{"compound": "rhombohedral GeNb2O6", "space_group": "R3m", "method": "r2SCAN", "distance to the next valence band [eV]": 0.25}
{"compound": "monoclinic KYGeSe3", "space_group": "P21/m", "method": "r²SCAN+rVV10", "distance to the next valence band [eV]": 0.50}
{"compound": "monoclinic Na2ZnS2", "space_group": "P21/c", "method": "r2SCAN", "distance to the next valence band [eV]": 0.00}
{"compound": "monoclinic Y7O6F9", "space_group": "C2", "method": "r2SCAN", "distance to the next valence band [eV]": 0.05}